r2SCAN run on monoclinic BaRhSn [C2/m] finished: 44 component of the elastic stiffness tensor in Voigt notation = 19.8 GPa, 55 component of the elastic stiffness tensor in Voigt notation = 17.8 GPa, 66 component of the elastic stiffness tensor in Voigt notation = 33.3 GPa, 15 component of the elastic stiffness tensor in Voigt notation = 7.9 GPa, 25 component of the elastic stiffness tensor in Voigt notation = 14.3 GPa, 35 component of the elastic stiffness tensor in Voigt notation = -9.0 GPa
r2SCAN+rVV10 run on triclinic GaSe2 [P-1] finished: 11 component of the elastic stiffness tensor in Voigt notation = 81.8 GPa, 12 component of the elastic stiffness tensor in Voigt notation = 5.8 GPa, 13 component of the elastic stiffness tensor in Voigt notation = 16.3 GPa, 22 component of the elastic stiffness tensor in Voigt notation = 36.8 GPa, 23 component of the elastic stiffness tensor in Voigt notation = 13.1 GPa, 33 component of the elastic stiffness tensor in Voigt notation = 56.3 GPa
r2SCAN run on orthorhombic Sc3MgAl [Cmcm] finished: 44 component of the elastic stiffness tensor in Voigt notation = 76.1 GPa, 55 component of the elastic stiffness tensor in Voigt notation = 27.1 GPa, 66 component of the elastic stiffness tensor in Voigt notation = 75.7 GPa
r2SCAN run on orthorhombic BaUO4 [Pbcm] finished: 44 component of the elastic stiffness tensor in Voigt notation = 40.6 GPa, 55 component of the elastic stiffness tensor in Voigt notation = 43.3 GPa, 66 component of the elastic stiffness tensor in Voigt notation = 21.7 GPa
r2SCAN run on tetragonal Y2MgZn [P4/mmm] finished: 11 component of the elastic stiffness tensor in Voigt notation = 103 GPa, 12 component of the elastic stiffness tensor in Voigt notation = 8.0 GPa, 13 component of the elastic stiffness tensor in Voigt notation = 42.7 GPa, 33 component of the elastic stiffness tensor in Voigt notation = 74.7 GPa, 44 component of the elastic stiffness tensor in Voigt notation = 49.6 GPa, 66 component of the elastic stiffness tensor in Voigt notation = 17.8 GPa
r2SCAN run on gamma-MnP4 finished: 46 component of the elastic stiffness tensor in Voigt notation = 8.5 GPa
r2SCAN run on triclinic Ca2WN3 [P-1] finished: 44 component of the elastic stiffness tensor in Voigt notation = 49.7 GPa, 55 component of the elastic stiffness tensor in Voigt notation = 24.9 GPa, 66 component of the elastic stiffness tensor in Voigt notation = 50.5 GPa, 14 component of the elastic stiffness tensor in Voigt notation = 3.4 GPa, 15 component of the elastic stiffness tensor in Voigt notation = -3.2 GPa, 16 component of the elastic stiffness tensor in Voigt notation = -7.6 GPa
r2SCAN run on tetragonal La2MnIr4Si3 [P-4m2] finished: 11 component of the elastic stiffness tensor in Voigt notation = 228 GPa, 12 component of the elastic stiffness tensor in Voigt notation = 153 GPa, 13 component of the elastic stiffness tensor in Voigt notation = 125 GPa, 33 component of the elastic stiffness tensor in Voigt notation = 234 GPa, 44 component of the elastic stiffness tensor in Voigt notation = 73.3 GPa, 66 component of the elastic stiffness tensor in Voigt notation = 67.6 GPa
r2SCAN+rVV10 run on monoclinic Sr2LaYS4 [P2/m] finished: 44 component of the elastic stiffness tensor in Voigt notation = 62.2 GPa, 55 component of the elastic stiffness tensor in Voigt notation = 61.3 GPa, 66 component of the elastic stiffness tensor in Voigt notation = 46.8 GPa, 15 component of the elastic stiffness tensor in Voigt notation = -23.1 GPa, 25 component of the elastic stiffness tensor in Voigt notation = 23.8 GPa, 35 component of the elastic stiffness tensor in Voigt notation = 0.3 GPa
r2SCAN+rVV10 run on monoclinic RbKSb2S4 [C2] finished: 46 component of the elastic stiffness tensor in Voigt notation = 0.6 GPa
r2SCAN run on Zr2VNi4As4 [Pm] finished: 46 component of the elastic stiffness tensor in Voigt notation = -4.6 GPa
r2SCAN run on tetragonal La3Mg4 [I4/mmm] finished: 11 component of the elastic stiffness tensor in Voigt notation = 47.7 GPa, 12 component of the elastic stiffness tensor in Voigt notation = 17.8 GPa, 13 component of the elastic stiffness tensor in Voigt notation = 26.0 GPa, 33 component of the elastic stiffness tensor in Voigt notation = 49.6 GPa, 44 component of the elastic stiffness tensor in Voigt notation = 29.6 GPa, 66 component of the elastic stiffness tensor in Voigt notation = 27.3 GPa
r2SCAN run on orthorhombic La2SiO4Te [Pbcm] finished: 11 component of the elastic stiffness tensor in Voigt notation = 209 GPa, 12 component of the elastic stiffness tensor in Voigt notation = 86.8 GPa, 13 component of the elastic stiffness tensor in Voigt notation = 64.8 GPa, 22 component of the elastic stiffness tensor in Voigt notation = 153 GPa, 23 component of the elastic stiffness tensor in Voigt notation = 71.6 GPa, 33 component of the elastic stiffness tensor in Voigt notation = 174 GPa
r2SCAN run on cubic Y6Mg23Rh [Fm-3m] finished: 11 component of the elastic stiffness tensor in Voigt notation = 55.8 GPa, 12 component of the elastic stiffness tensor in Voigt notation = 36.9 GPa, 44 component of the elastic stiffness tensor in Voigt notation = 33.8 GPa
r2SCAN+rVV10 run on orthorhombic PrIn2Cl5 [Pnma] finished: 44 component of the elastic stiffness tensor in Voigt notation = 16.7 GPa, 55 component of the elastic stiffness tensor in Voigt notation = 6.9 GPa, 66 component of the elastic stiffness tensor in Voigt notation = 14.6 GPa
r2SCAN+rVV10 run on monoclinic PtSeO3 [P21/m] finished: 44 component of the elastic stiffness tensor in Voigt notation = 43.7 GPa, 55 component of the elastic stiffness tensor in Voigt notation = 21.4 GPa, 66 component of the elastic stiffness tensor in Voigt notation = 34.6 GPa, 15 component of the elastic stiffness tensor in Voigt notation = -3.9 GPa, 25 component of the elastic stiffness tensor in Voigt notation = -0.9 GPa, 35 component of the elastic stiffness tensor in Voigt notation = 12.8 GPa
r2SCAN+rVV10 run on SrCa2Sb2 [P-3m1] finished: 11 component of the elastic stiffness tensor in Voigt notation = 62.1 GPa, 12 component of the elastic stiffness tensor in Voigt notation = 27.6 GPa, 13 component of the elastic stiffness tensor in Voigt notation = 24.2 GPa, 33 component of the elastic stiffness tensor in Voigt notation = 39.2 GPa, 44 component of the elastic stiffness tensor in Voigt notation = 26.7 GPa, 14 component of the elastic stiffness tensor in Voigt notation = -1.3 GPa
r2SCAN+rVV10 run on rhombohedral Ge2O3 [R-3] finished: 15 component of the elastic stiffness tensor in Voigt notation = -4.2 GPa
r2SCAN run on orthorhombic YHf2N3 [Immm] finished: 44 component of the elastic stiffness tensor in Voigt notation = 145 GPa, 55 component of the elastic stiffness tensor in Voigt notation = 204 GPa, 66 component of the elastic stiffness tensor in Voigt notation = 150 GPa
r2SCAN run on monoclinic Ca8Mn3N8 [C2/m] finished: 44 component of the elastic stiffness tensor in Voigt notation = 51.5 GPa, 55 component of the elastic stiffness tensor in Voigt notation = 41.6 GPa, 66 component of the elastic stiffness tensor in Voigt notation = 48.6 GPa, 15 component of the elastic stiffness tensor in Voigt notation = 6.0 GPa, 25 component of the elastic stiffness tensor in Voigt notation = -4.4 GPa, 35 component of the elastic stiffness tensor in Voigt notation = 7.6 GPa
r2SCAN run on tetragonal ZrNbGe2Sb2 [P4mm] finished: 11 component of the elastic stiffness tensor in Voigt notation = 206 GPa, 12 component of the elastic stiffness tensor in Voigt notation = 71.8 GPa, 13 component of the elastic stiffness tensor in Voigt notation = 63.9 GPa, 33 component of the elastic stiffness tensor in Voigt notation = 243 GPa, 44 component of the elastic stiffness tensor in Voigt notation = 83.9 GPa, 66 component of the elastic stiffness tensor in Voigt notation = 111 GPa
r2SCAN run on orthorhombic ZrCuGaAl [Pmmm] finished: 44 component of the elastic stiffness tensor in Voigt notation = 77.3 GPa, 55 component of the elastic stiffness tensor in Voigt notation = 88.5 GPa, 66 component of the elastic stiffness tensor in Voigt notation = 96.2 GPa
r2SCAN run on Cs3AlGe2O7 [C2/c] finished: 44 component of the elastic stiffness tensor in Voigt notation = 9.6 GPa, 55 component of the elastic stiffness tensor in Voigt notation = 23.1 GPa, 66 component of the elastic stiffness tensor in Voigt notation = 7.2 GPa, 15 component of the elastic stiffness tensor in Voigt notation = 2.3 GPa, 25 component of the elastic stiffness tensor in Voigt notation = 4.8 GPa, 35 component of the elastic stiffness tensor in Voigt notation = -3.6 GPa
r2SCAN run on MgTeO4 [P2/c] finished: 46 component of the elastic stiffness tensor in Voigt notation = 2.5 GPa